Computed values

crystal  symmetry  theory  result
Na2CaZrSe4  P2/m  HSE06  calculated bandgap 1.41 eV
CrFe14Zn  Cmmm  r²SCAN  average Bader volume of Cr 11.4 Å³; average Bader volume of Fe 11.9 Å³; average Bader volume of Zn 12.1 Å³